Relaxed structures from a DFT study of Zn at the Σ7 (111) twist grain boundary in fcc Cu

They can include metastable forms and reference structures, such as a clean host or a free molecule. Learned potentials proposed many of the starting structures, and made any amorphous part.

A periodic cell (Cu272Zn), relaxed in r2SCAN with the first 42 atoms held:
273
Lattice="10.0342 5.7932 0 -10.0342 5.7932 0 0.9193 1.8469 27.0566" pbc="T T T"
Cu -2.649 2.04 0.041
Cu -4.966 2.892 0.038
Cu 1.723 2.892 0.038
Cu -0.711 3.716 0.015
Cu 5.978 3.716 0.015
Cu -7.898 6.226 0.034
Cu -1.209 6.226 0.034
Cu 5.481 6.226 0.034
Cu -5.994 7.833 0.041
Cu 0.696 7.833 0.041
Cu -1.621 8.685 0.038
Cu 2.634 9.509 0.015
Cu -0.296 1.278 0.087
Cu -3.052 4.601 0.088
Cu 3.637 4.601 0.088
Cu -5.489 5.315 0.107
Cu 1.201 5.315 0.107
Cu 7.89 5.315 0.107
Cu -3.64 7.071 0.087
Cu 3.049 7.071 0.087
Cu 0.293 10.394 0.088
Cu 1.228 2.668 24.914
Cu -2.705 5.989 24.91
Cu 3.984 5.988 24.91
Cu -4.551 7.746 24.891
Cu 2.138 7.746 24.891
Cu 8.828 7.746 24.891
Cu -2.117 8.461 24.914
Cu 4.572 8.461 24.914
Cu 0.64 11.782 24.91
Cu 3.565 3.552 24.982
Cu -0.69 4.374 24.962
Cu -5.063 5.232 24.956
Cu 1.626 5.232 24.956
Cu -6.964 6.836 24.963
Cu -0.274 6.836 24.963
Cu 6.415 6.836 24.963
Cu 0.22 9.345 24.982
Cu 6.91 9.345 24.982
Cu -4.034 10.167 24.962
Cu 2.655 10.167 24.962
Cu -1.718 11.024 24.956
Cu 2.634 1.784 2.12
Cu 0.252 2.629 2.111
Cu -2.137 3.433 2.108
Cu 4.552 3.433 2.108
Cu -4.52 4.263 2.134
Cu 2.169 4.263 2.135
Cu -6.938 5.095 2.115
Cu -0.249 5.095 2.115
Cu 6.44 5.095 2.115
Cu -9.314 5.94 2.13
Cu -2.625 5.94 2.13
Cu 4.065 5.94 2.13
Cu -5.02 6.748 2.133
Cu 1.669 6.748 2.133
Cu 8.358 6.748 2.133
Cu -0.711 7.577 2.119
Cu 5.978 7.577 2.12
Cu -3.093 8.423 2.111
Cu 3.596 8.423 2.111
Cu 1.207 9.226 2.108
Cu -1.176 10.056 2.134
Cu 1.201 1.511 4.183
Cu -1.185 2.334 4.181
Cu -3.572 3.158 4.184
Cu 3.117 3.158 4.185
Cu -5.966 3.992 4.183
Cu 0.723 3.992 4.183
Cu -1.669 4.815 4.18
Cu 5.02 4.815 4.18
Cu -4.054 5.644 4.19
Cu 2.635 5.644 4.19
Cu 9.324 5.644 4.189
Cu -6.447 6.469 4.185
Cu 0.242 6.469 4.185
Cu 6.931 6.469 4.184
Cu -2.143 7.304 4.182
Cu 4.546 7.305 4.183
Cu -4.53 8.127 4.18
Cu 2.159 8.128 4.18
Cu -0.228 8.951 4.183
Cu -2.622 9.785 4.182
Cu 1.676 10.609 4.18
Cu -0.233 1.227 6.246
Cu 1.678 2.881 6.246
Cu -0.713 3.71 6.245
Cu -3.101 4.534 6.247
Cu 3.588 4.534 6.247
Cu -5.489 5.364 6.249
Cu 1.2 5.364 6.249
Cu 7.89 5.364 6.248
Cu -7.879 6.191 6.243
Cu -1.19 6.19 6.243
Cu 5.499 6.192 6.243
Cu -3.578 7.02 6.246
Cu 3.112 7.021 6.246
Cu -5.966 7.845 6.248
Cu 0.723 7.845 6.247
Cu 7.412 7.845 6.248
Cu -1.667 8.674 6.245
Cu 5.022 8.674 6.246
Cu -4.057 9.503 6.244
Cu 2.632 9.503 6.244
Cu 0.244 10.328 6.245
Cu 0.238 2.604 8.308
Cu -2.149 3.427 8.313
Cu 4.541 3.427 8.312
Cu -4.535 4.251 8.31
Cu 2.154 4.25 8.31
Cu -6.921 5.086 8.307
Cu -0.233 5.085 8.308
Cu 6.457 5.087 8.306
Cu -2.624 5.91 8.303
Cu 4.065 5.911 8.303
Cu -5.009 6.74 8.312
Cu 1.68 6.74 8.313
Cu 8.37 6.74 8.312
Cu -7.402 7.564 8.31
Cu -0.713 7.563 8.307
Cu 5.977 7.564 8.31
Cu -3.106 8.397 8.307
Cu 3.583 8.398 8.308
Cu 1.196 9.22 8.31
Cu -1.191 10.044 8.307
Cu 0.721 11.704 8.301
Cu 1.186 1.498 10.357
Cu -1.197 2.329 10.385
Cu -3.586 3.133 10.383
Cu 3.103 3.133 10.382
Cu 0.72 3.978 10.373
Cu -1.659 4.806 10.361
Cu 5.03 4.808 10.359
Cu -4.054 5.614 10.364
Cu 2.636 5.614 10.363
Cu -6.429 6.46 10.377
Cu 0.259 6.46 10.376
Cu 6.95 6.461 10.375
Cu -2.159 7.291 10.357
Cu 4.532 7.292 10.358
Cu -4.542 8.121 10.383
Cu 2.149 8.121 10.384
Cu -0.241 8.924 10.376
Cu -2.624 9.772 10.369
Cu 4.066 9.772 10.374
Cu 1.687 10.599 10.357
Cu -0.709 11.408 10.36
Cu -3.039 4.486 12.412
Cu 3.65 4.483 12.41
Cu -7.879 6.237 12.382
Cu -1.187 6.241 12.385
Cu 5.505 6.238 12.383
Cu -3.624 6.954 12.405
Cu 3.068 6.951 12.406
Cu 9.754 6.951 12.405
Cu -1.717 8.666 12.446
Cu -4.034 9.512 12.445
Cu 0.305 10.273 12.4
Cu 1.628 2.869 12.454
Cu -0.687 3.721 12.453
Cu -5.47 5.331 12.463
Cu 1.22 5.331 12.459
Cu 7.91 5.332 12.456
Cu -5.971 7.84 12.477
Cu 0.723 7.84 12.473
Cu 7.409 7.843 12.478
Cu 4.974 8.664 12.457
Cu 2.659 9.513 12.451
Cu 0.272 1.648 14.64
Cu 2.634 2.397 14.595
Cu -1.744 3.25 14.588
Cu 0.693 4.075 14.567
Cu -3.66 4.956 14.637
Cu 3.029 4.96 14.632
Cu -5.502 6.582 14.589
Cu 1.186 6.578 14.586
Cu 7.871 6.582 14.586
Cu -3.077 7.433 14.642
Cu 3.609 7.439 14.644
Cu -0.711 8.174 14.579
Cu 5.975 8.187 14.599
Cu -5.09 9.048 14.584
Cu 1.6 9.049 14.585
Cu -2.663 9.871 14.553
Cu 4.036 9.87 14.571
Cu -0.309 10.767 14.616
Cu -1.23 5.669 14.661
Cu 5.452 5.679 14.662
Cu 2.12 11.475 14.662
Cu -0.269 3.002 16.667
Cu 2.121 3.801 16.662
Cu -2.189 4.626 16.692
Cu 4.5 4.63 16.69
Cu -6.456 5.464 16.673
Cu 0.232 5.461 16.67
Cu 6.908 5.472 16.672
Cu -4.083 6.303 16.687
Cu 2.611 6.304 16.684
Cu 9.3 6.321 16.682
Cu -8.376 7.12 16.688
Cu -1.689 7.101 16.689
Cu 4.999 7.119 16.692
Cu -5.998 7.944 16.675
Cu 0.706 7.936 16.674
Cu 7.382 7.947 16.678
Cu -3.628 8.786 16.667
Cu 3.077 8.792 16.67
Zn -1.223 9.594 16.655
Cu 5.464 9.594 16.667
Cu 1.171 10.43 16.691
Cu 1.169 2.713 18.738
Cu -3.133 3.536 18.749
Cu 3.557 3.533 18.745
Cu -0.739 4.369 18.743
Cu 5.95 4.367 18.744
Cu -5.037 5.191 18.743
Cu 1.655 5.193 18.739
Cu 4.041 6.019 18.749
Cu -6.95 6.845 18.746
Cu -0.258 6.844 18.747
Cu 6.43 6.849 18.748
Cu -4.564 7.678 18.743
Cu 2.131 7.679 18.743
Cu 8.816 7.684 18.743
Cu 4.516 8.505 18.742
Cu 2.609 10.16 18.745
Cu -2.652 6.018 18.752
Cu -2.179 8.5 18.75
Cu 0.221 9.326 18.757
Cu -1.693 10.994 18.752
Cu 0.695 11.816 18.75
Cu -1.697 3.264 20.811
Cu 0.697 4.096 20.806
Cu -3.606 4.918 20.816
Cu 3.085 4.917 20.813
Cu -1.219 5.743 20.812
Cu 5.473 5.742 20.812
Cu -5.523 6.576 20.808
Cu 1.169 6.577 20.808
Cu 7.858 6.58 20.812
Cu -3.132 7.401 20.808
Cu 3.561 7.401 20.805
Cu 10.249 7.403 20.804
Cu -7.435 8.23 20.812
Cu -0.744 8.23 20.816
Cu 5.945 8.231 20.815
Cu -5.042 9.055 20.811
Cu 1.651 9.054 20.815
Cu -2.647 9.889 20.811
Cu 4.042 9.888 20.809
Cu -0.26 10.711 20.817
Cu 2.126 11.534 20.812
Cu -0.247 2.999 22.861
Cu 2.135 3.828 22.887
Cu -2.165 4.631 22.886
Cu 4.525 4.631 22.885
Cu 0.216 5.476 22.876
Cu 6.907 5.477 22.877
Cu -4.093 6.306 22.865
Cu 2.598 6.305 22.863
Cu -8.386 7.115 22.867
Cu -1.697 7.115 22.869
Cu 4.993 7.114 22.868
Cu -6.01 7.959 22.881
Cu 0.68 7.958 22.882
Cu 7.369 7.96 22.883
Cu -3.592 8.792 22.862
Cu 3.099 8.79 22.863
Cu -1.21 9.621 22.89
Cu 5.48 9.621 22.889
Cu 1.18 10.424 22.886
Cu 3.561 11.269 22.877
Cu -0.747 12.1 22.864

A slab (Cu272Zn), relaxed in r2SCAN with the first 42 atoms held:
273
Lattice="10.0342 5.7932 0 -10.0342 5.7932 0 0 0 37.83" pbc="T T F"
Cu -1.196 1.985 16.758
Cu 1.238 2.7 16.771
Cu -3.12 3.577 16.845
Cu 3.57 3.576 16.845
Cu -7.377 4.401 16.824
Cu -0.688 4.401 16.824
Cu 6.002 4.401 16.824
Cu -5.055 5.263 16.818
Cu 1.634 5.263 16.818
Cu 8.324 5.262 16.818
Cu -9.389 6.02 16.764
Cu -2.7 6.02 16.764
Cu 3.989 6.02 16.764
Cu -6.956 6.858 16.823
Cu -0.267 6.858 16.823
Cu 6.422 6.858 16.823
Cu -4.541 7.778 16.758
Cu 2.148 7.778 16.758
Cu -2.107 8.493 16.771
Cu 4.583 8.493 16.771
Cu 0.225 9.37 16.845
Cu -6.488 5.548 18.933
Cu 0.201 5.548 18.933
Cu 6.891 5.547 18.933
Cu -1.233 1.346 19.019
Cu -3.642 2.269 18.954
Cu 3.047 2.269 18.954
Cu 0.613 3.101 19.006
Cu -1.733 3.868 18.957
Cu 4.956 3.868 18.957
Cu -4.057 4.72 18.957
Cu 2.633 4.72 18.957
Cu -8.827 6.426 19.011
Cu -2.138 6.426 19.011
Cu 4.552 6.426 19.011
Cu -4.577 7.139 19.019
Cu 2.112 7.139 19.019
Cu -0.297 8.062 18.954
Cu -2.732 8.894 19.006
Cu 3.957 8.894 19.006
Cu 1.612 9.661 18.957
Cu -0.712 10.513 18.957
Cu 0.214 1.638 6.51
Cu -4.087 2.466 6.511
Cu 2.603 2.466 6.511
Cu -1.698 3.294 6.511
Cu 4.991 3.294 6.511
Cu -5.998 4.122 6.511
Cu 0.692 4.122 6.511
Cu -3.609 4.949 6.511
Cu 3.08 4.949 6.511
Cu -7.909 5.777 6.511
Cu -1.22 5.776 6.511
Cu 5.47 5.776 6.511
Cu -5.52 6.604 6.511
Cu 1.169 6.604 6.511
Cu 7.859 6.604 6.511
Cu -3.131 7.432 6.51
Cu 3.558 7.432 6.51
Cu -0.742 8.26 6.511
Cu 1.647 9.087 6.511
Cu -2.653 9.915 6.511
Cu -0.264 10.742 6.511
Cu -0.742 0.533 8.553
Cu 1.647 1.361 8.553
Cu -2.654 2.188 8.554
Cu -0.264 3.016 8.553
Cu -4.564 3.844 8.554
Cu 2.125 3.844 8.554
Cu -2.176 4.67 8.554
Cu 4.514 4.671 8.554
Cu -6.476 5.499 8.555
Cu 0.213 5.499 8.555
Cu 6.903 5.499 8.555
Cu -4.087 6.326 8.553
Cu 2.603 6.326 8.552
Cu -1.698 7.154 8.553
Cu 4.992 7.154 8.553
Cu -5.999 7.982 8.554
Cu 0.69 7.982 8.554
Cu -3.609 8.809 8.553
Cu 3.08 8.809 8.553
Cu -1.22 9.637 8.554
Cu 1.169 10.464 8.554
Cu -1.218 1.911 10.608
Cu 1.172 2.739 10.609
Cu -3.129 3.566 10.612
Cu 3.56 3.566 10.612
Cu -7.429 4.392 10.611
Cu -0.739 4.392 10.611
Cu 5.95 4.392 10.611
Cu -5.039 5.222 10.61
Cu 1.65 5.222 10.611
Cu 8.339 5.223 10.611
Cu -9.34 6.048 10.609
Cu -2.651 6.048 10.608
Cu 4.039 6.048 10.609
Cu -6.953 6.877 10.611
Cu -0.264 6.877 10.611
Cu 6.426 6.877 10.611
Cu -4.563 7.704 10.608
Cu 2.126 7.704 10.608
Cu -2.173 8.532 10.609
Cu 4.516 8.533 10.609
Cu 0.215 9.359 10.612
Cu 0.219 1.64 12.667
Cu -4.084 2.47 12.677
Cu 2.606 2.47 12.677
Cu -1.692 3.292 12.676
Cu 4.997 3.292 12.676
Cu -5.988 4.126 12.673
Cu 0.702 4.126 12.673
Cu -3.6 4.951 12.676
Cu 3.089 4.951 12.676
Cu -7.904 5.773 12.673
Cu -1.214 5.773 12.673
Cu 5.475 5.774 12.673
Cu -5.519 6.608 12.673
Cu 1.171 6.608 12.673
Cu 7.86 6.608 12.673
Cu -3.126 7.433 12.667
Cu 3.564 7.433 12.666
Cu -0.739 8.263 12.677
Cu 1.652 9.085 12.676
Cu -2.643 9.919 12.673
Cu -0.256 10.744 12.676
Cu -0.742 0.544 14.724
Cu 1.655 1.351 14.726
Cu -2.658 2.194 14.746
Cu -0.24 3.026 14.724
Cu -4.547 3.859 14.748
Cu 2.143 3.859 14.748
Cu -2.159 4.66 14.746
Cu 4.531 4.66 14.746
Cu -6.467 5.504 14.738
Cu 0.222 5.504 14.738
Cu 6.912 5.504 14.738
Cu -4.087 6.337 14.724
Cu 2.602 6.337 14.724
Cu -1.69 7.144 14.726
Cu 5 7.144 14.726
Cu -6.003 7.988 14.746
Cu 0.687 7.988 14.746
Cu -3.585 8.82 14.724
Cu 3.104 8.819 14.724
Cu -1.202 9.652 14.748
Cu 1.186 10.453 14.746
Cu -3.145 3.61 21.04
Cu 3.544 3.61 21.041
Cu -5.528 4.453 21.032
Cu 1.161 4.452 21.031
Cu -7.916 5.256 21.03
Cu -1.226 5.256 21.03
Cu 5.463 5.257 21.03
Cu -6.028 6.92 21.034
Cu 0.661 6.92 21.034
Cu 7.35 6.92 21.034
Cu 0.2 9.403 21.04
Cu -2.184 10.246 21.031
Cu -0.267 0.295 21.054
Cu 1.63 1.971 21.053
Cu -0.767 2.777 21.053
Cu -3.611 6.089 21.054
Cu 3.078 6.089 21.055
Cu -1.714 7.765 21.052
Cu 4.975 7.765 21.053
Cu -4.111 8.571 21.053
Cu 2.578 8.571 21.053
Cu 0.197 1.675 23.114
Cu -2.196 2.5 23.108
Cu -4.581 3.335 23.108
Cu 2.108 3.335 23.108
Cu -6.967 4.158 23.104
Cu -0.278 4.157 23.104
Cu 6.411 4.158 23.104
Cu -2.666 4.983 23.107
Cu 4.023 4.983 23.108
Cu -5.06 5.816 23.105
Cu 1.63 5.816 23.105
Cu 8.319 5.816 23.105
Cu -7.451 6.639 23.105
Cu -0.762 6.64 23.104
Cu 5.928 6.639 23.105
Cu -3.148 7.469 23.114
Cu 3.541 7.469 23.114
Cu -5.541 8.294 23.108
Cu 1.148 8.293 23.107
Cu -1.236 9.129 23.107
Cu 0.679 10.776 23.108
Cu -1.239 1.395 25.175
Cu -3.628 2.223 25.174
Cu 3.061 2.222 25.174
Cu 0.674 3.051 25.175
Cu -1.715 3.877 25.172
Cu 4.974 3.877 25.173
Cu -4.104 4.707 25.173
Cu 2.585 4.706 25.173
Cu -6.494 5.533 25.172
Cu 0.195 5.533 25.169
Cu 6.885 5.534 25.171
Cu -8.883 6.36 25.175
Cu -2.193 6.36 25.174
Cu 4.496 6.36 25.175
Cu -4.584 7.189 25.175
Cu 2.106 7.188 25.174
Cu -0.284 8.016 25.173
Cu -2.671 8.845 25.173
Cu 4.019 8.844 25.175
Cu 1.63 9.67 25.171
Cu -0.76 10.5 25.173
Cu -0.286 0.288 27.239
Cu 1.625 1.943 27.241
Cu -0.764 2.772 27.239
Cu -3.154 3.6 27.239
Cu 3.536 3.599 27.239
Cu -5.542 4.427 27.238
Cu 1.145 4.429 27.236
Cu -7.931 5.252 27.236
Cu -1.242 5.254 27.239
Cu 5.449 5.254 27.238
Cu -3.631 6.083 27.239
Cu 3.058 6.082 27.239
Cu -6.02 6.909 27.24
Cu 0.669 6.909 27.238
Cu 7.359 6.909 27.239
Cu -1.72 7.738 27.239
Cu 4.969 7.736 27.24
Cu -4.106 8.566 27.238
Cu 2.581 8.564 27.24
Cu 0.192 9.392 27.238
Cu -2.197 10.221 27.238
Cu 0.192 1.662 29.298
Cu -2.197 2.491 29.298
Cu -4.586 3.317 29.299
Cu 2.104 3.317 29.297
Cu -6.975 4.145 29.299
Cu -0.284 4.145 29.299
Cu 6.404 4.144 29.299
Cu -2.674 4.973 29.298
Cu 4.016 4.973 29.297
Cu -5.063 5.8 29.297
Cu 1.626 5.799 29.298
Cu 8.316 5.8 29.298
Cu -7.452 6.628 29.298
Cu -0.763 6.628 29.296
Cu 5.927 6.627 29.299
Cu -3.152 7.456 29.299
Cu 3.537 7.455 29.299
Cu -5.542 8.283 29.297
Cu 1.148 8.282 29.296
Cu -1.24 9.111 29.296
Cu 0.672 10.766 29.298
Cu -1.243 1.384 31.341
Cu -3.628 2.212 31.341
Cu 0.665 3.042 31.345
Cu -1.718 3.868 31.34
Cu 4.979 3.873 31.346
Cu -4.103 4.692 31.34
Cu 2.583 4.704 31.345
Cu -6.492 5.513 31.345
Cu 0.194 5.525 31.339
Cu 6.885 5.523 31.341
Cu -8.891 6.344 31.345
Cu -2.192 6.349 31.34
Cu 4.497 6.353 31.341
Cu -4.575 7.174 31.345
Cu 2.106 7.18 31.34
Cu -0.283 8.005 31.339
Cu -2.669 8.833 31.34
Cu 4.018 8.832 31.341
Cu 1.627 9.658 31.339
Cu -0.763 10.487 31.339
Zn 3.062 2.211 31.491

A slab (Cu272Zn), relaxed in r2SCAN with the first 42 atoms held:
273
Lattice="10.0342 5.7932 0 -10.0342 5.7932 0 0 0 37.83" pbc="T T F"
Cu -1.196 1.985 16.758
Cu 1.238 2.7 16.771
Cu -3.12 3.577 16.845
Cu 3.57 3.576 16.845
Cu -7.377 4.401 16.824
Cu -0.688 4.401 16.824
Cu 6.002 4.401 16.824
Cu -5.055 5.263 16.818
Cu 1.634 5.263 16.818
Cu 8.324 5.262 16.818
Cu -9.389 6.02 16.764
Cu -2.7 6.02 16.764
Cu 3.989 6.02 16.764
Cu -6.956 6.858 16.823
Cu -0.267 6.858 16.823
Cu 6.422 6.858 16.823
Cu -4.541 7.778 16.758
Cu 2.148 7.778 16.758
Cu -2.107 8.493 16.771
Cu 4.583 8.493 16.771
Cu 0.225 9.37 16.845
Cu -6.488 5.548 18.933
Cu 0.201 5.548 18.933
Cu 6.891 5.547 18.933
Cu -1.233 1.346 19.019
Cu -3.642 2.269 18.954
Cu 3.047 2.269 18.954
Cu 0.613 3.101 19.006
Cu -1.733 3.868 18.957
Cu 4.956 3.868 18.957
Cu -4.057 4.72 18.957
Cu 2.633 4.72 18.957
Cu -8.827 6.426 19.011
Cu -2.138 6.426 19.011
Cu 4.552 6.426 19.011
Cu -4.577 7.139 19.019
Cu 2.112 7.139 19.019
Cu -0.297 8.062 18.954
Cu -2.732 8.894 19.006
Cu 3.957 8.894 19.006
Cu 1.612 9.661 18.957
Cu -0.712 10.513 18.957
Cu 0.213 1.639 6.505
Cu -4.087 2.467 6.506
Cu 2.603 2.466 6.506
Cu -1.698 3.294 6.506
Cu 4.992 3.294 6.506
Cu -5.998 4.122 6.506
Cu 0.691 4.122 6.507
Cu -3.609 4.949 6.506
Cu 3.08 4.949 6.505
Cu -7.909 5.777 6.506
Cu -1.22 5.777 6.507
Cu 5.47 5.777 6.505
Cu -5.52 6.604 6.506
Cu 1.169 6.604 6.506
Cu 7.858 6.604 6.505
Cu -3.131 7.432 6.504
Cu 3.558 7.432 6.505
Cu -0.742 8.26 6.506
Cu 1.647 9.087 6.506
Cu -2.653 9.915 6.506
Cu -0.264 10.742 6.505
Cu -0.742 0.533 8.549
Cu 1.647 1.361 8.549
Cu -0.265 3.015 8.55
Cu -4.087 6.326 8.549
Cu 2.603 6.326 8.549
Cu -1.698 7.154 8.549
Cu 4.992 7.154 8.549
Cu -3.61 8.809 8.549
Cu 3.08 8.809 8.55
Cu -2.654 2.188 8.55
Cu -4.564 3.844 8.55
Cu 2.125 3.844 8.55
Cu -2.176 4.671 8.551
Cu 4.514 4.671 8.55
Cu -6.476 5.499 8.551
Cu 0.213 5.499 8.551
Cu 6.902 5.499 8.55
Cu -5.999 7.982 8.55
Cu 0.691 7.982 8.551
Cu -1.22 9.637 8.55
Cu 1.169 10.464 8.55
Cu -1.218 1.911 10.606
Cu 1.172 2.739 10.606
Cu -3.129 3.566 10.61
Cu 3.56 3.566 10.61
Cu -7.429 4.392 10.609
Cu -0.739 4.392 10.609
Cu 5.95 4.393 10.608
Cu -5.039 5.223 10.608
Cu 1.65 5.223 10.608
Cu 8.34 5.223 10.608
Cu -9.34 6.048 10.606
Cu -2.651 6.048 10.606
Cu 4.038 6.048 10.606
Cu -6.953 6.877 10.609
Cu -0.264 6.877 10.609
Cu 6.426 6.877 10.608
Cu -4.563 7.704 10.606
Cu 2.126 7.704 10.606
Cu -2.173 8.533 10.606
Cu 4.516 8.532 10.606
Cu 0.216 9.359 10.609
Cu 0.22 1.64 12.665
Cu -4.083 2.47 12.675
Cu 2.606 2.47 12.675
Cu -1.692 3.292 12.674
Cu 4.997 3.292 12.674
Cu -5.988 4.126 12.671
Cu 0.702 4.126 12.671
Cu -3.6 4.951 12.674
Cu 3.089 4.951 12.674
Cu -7.904 5.774 12.672
Cu -1.214 5.773 12.671
Cu 5.475 5.774 12.671
Cu -5.519 6.608 12.671
Cu 1.171 6.608 12.671
Cu 7.861 6.609 12.671
Cu -3.125 7.433 12.665
Cu 3.564 7.433 12.665
Cu -0.739 8.263 12.675
Cu 1.652 9.086 12.675
Cu -2.643 9.919 12.671
Cu -0.255 10.745 12.675
Cu -0.743 0.544 14.723
Cu 1.655 1.351 14.726
Cu -2.658 2.194 14.745
Cu -0.24 3.027 14.723
Cu -4.547 3.859 14.747
Cu 2.143 3.859 14.748
Cu -2.159 4.66 14.745
Cu 4.531 4.66 14.745
Cu -6.468 5.504 14.737
Cu 0.222 5.504 14.737
Cu 6.912 5.504 14.737
Cu -4.087 6.337 14.723
Cu 2.602 6.337 14.723
Cu -1.689 7.144 14.725
Cu 5 7.144 14.726
Cu -6.003 7.988 14.745
Cu 0.686 7.987 14.745
Cu -3.585 8.82 14.723
Cu 3.105 8.819 14.723
Cu -1.202 9.652 14.747
Cu 1.186 10.453 14.745
Cu -3.145 3.61 21.041
Cu 3.544 3.609 21.042
Cu -5.528 4.453 21.031
Cu 1.161 4.452 21.032
Cu -7.917 5.256 21.031
Cu -1.227 5.256 21.031
Cu 5.462 5.256 21.031
Cu -6.029 6.92 21.035
Cu 0.661 6.919 21.035
Cu 7.35 6.92 21.035
Cu 0.199 9.403 21.041
Cu -2.184 10.246 21.032
Cu -0.267 0.296 21.055
Cu 1.63 1.971 21.055
Cu -0.767 2.778 21.054
Cu -3.612 6.088 21.055
Cu 3.078 6.088 21.056
Cu -1.715 7.764 21.053
Cu 4.975 7.765 21.053
Cu -4.112 8.57 21.054
Cu 2.578 8.571 21.053
Cu 0.196 1.675 23.117
Cu -2.197 2.499 23.109
Cu -4.582 3.335 23.108
Cu 2.108 3.335 23.111
Cu -6.968 4.158 23.104
Cu -0.278 4.157 23.107
Cu 6.41 4.157 23.105
Cu -2.666 4.982 23.108
Cu 4.022 4.983 23.11
Cu -5.06 5.816 23.106
Cu 1.629 5.815 23.107
Cu 8.318 5.815 23.105
Cu -7.452 6.639 23.107
Cu -0.762 6.639 23.106
Cu 5.926 6.64 23.104
Cu -3.149 7.468 23.115
Cu 3.54 7.469 23.115
Cu -5.542 8.293 23.111
Cu 1.148 8.293 23.109
Cu -1.237 9.128 23.108
Cu 0.678 10.776 23.109
Cu -1.24 1.394 25.178
Cu -3.63 2.222 25.174
Cu 3.061 2.222 25.177
Cu 0.673 3.05 25.18
Cu -1.716 3.875 25.175
Cu 4.973 3.877 25.177
Cu -4.105 4.706 25.174
Cu 2.584 4.707 25.178
Cu -6.493 5.533 25.173
Cu 0.194 5.533 25.174
Cu 6.881 5.535 25.17
Cu -8.883 6.359 25.178
Cu -2.195 6.356 25.174
Cu 4.493 6.361 25.177
Cu -4.583 7.188 25.178
Cu 2.105 7.188 25.178
Cu -0.285 8.015 25.174
Cu -2.672 8.844 25.175
Cu 4.018 8.845 25.176
Cu 1.632 9.671 25.172
Cu -0.761 10.5 25.174
Cu -0.286 0.29 27.245
Cu 1.625 1.943 27.246
Cu -0.765 2.77 27.245
Cu -3.155 3.597 27.241
Cu 3.534 3.599 27.245
Cu -5.542 4.426 27.241
Cu 1.145 4.426 27.245
Cu -1.244 5.249 27.243
Cu -7.928 5.255 27.242
Cu 5.443 5.256 27.243
Cu -3.634 6.078 27.243
Cu 3.055 6.082 27.245
Cu -6.021 6.909 27.244
Cu 0.668 6.907 27.244
Cu 7.355 6.911 27.242
Cu -1.725 7.728 27.235
Cu 4.968 7.737 27.243
Cu -4.112 8.564 27.245
Cu 2.583 8.565 27.243
Cu 0.199 9.393 27.233
Cu -2.205 10.227 27.234
Cu 0.193 1.664 29.308
Cu -2.198 2.493 29.305
Cu -4.586 3.316 29.303
Cu 2.103 3.317 29.307
Cu -6.973 4.143 29.305
Cu -0.285 4.141 29.306
Cu 6.391 4.148 29.308
Cu -2.677 4.97 29.305
Cu 4.011 4.971 29.306
Cu -5.068 5.796 29.305
Cu 1.626 5.797 29.308
Cu 8.312 5.814 29.308
Cu -7.451 6.629 29.306
Cu -0.762 6.614 29.308
Cu 5.925 6.628 29.305
Cu -3.163 7.445 29.309
Cu 3.541 7.452 29.305
Cu -5.545 8.281 29.307
Cu 1.161 8.277 29.308
Zn -1.242 9.109 29.309
Cu 0.681 10.774 29.307
Cu -3.628 2.212 31.349
Cu -4.108 4.694 31.349
Cu 4.017 8.83 31.349
Cu -1.238 1.388 31.353
Cu 3.059 2.211 31.353
Cu 0.673 3.04 31.354
Cu -1.717 3.868 31.35
Cu 4.969 3.865 31.353
Cu 2.584 4.693 31.353
Cu -6.498 5.52 31.351
Cu 0.196 5.519 31.353
Cu 6.885 5.521 31.354
Cu 4.496 6.347 31.35
Cu -8.884 6.353 31.354
Cu -2.195 6.35 31.354
Cu -4.589 7.175 31.353
Cu 2.109 7.173 31.353
Cu -0.28 7.999 31.374
Cu -2.679 8.83 31.375
Cu 1.627 9.659 31.354
Cu -0.759 10.493 31.374
